Computed values

surface reaction NH3_ads → NH2_ads + H_ads on Mo(110) with 1.8 × 10¹⁴ cm⁻² of preadsorbed CH2CHCH2, 1.12 nm² cell; rev-vdW-DF2 (remark: this method missed its lab check on clean surfaces' barriers; any barrier to entering the layer is left out); transition-state energy relative to the gas-phase reactant -0.30 eV